compound & system & method & remark & cell length a [Å] & lattice parameter b [Å] & c lattice parameter [Å] & V$_f$.u. [Å³] & mean bridging-anion bond angle between neighbouring octahedra [degrees] & maximum lattice angle deviation from 90° [degrees] \\
\hline
8-formula-unit SrHfO$_3$ perovskite supercell with 1 Ge substituted for Hf & R$\bar{3}$, cell relaxed at zero pressure, pseudocubic frame with a ≤ b ≤ c & r2SCAN+rVV10 & not checked against measurements; functionals give different space groups & 4.043 & 4.043 & 4.043 & 66.07 & 161.7 & 0.1 \\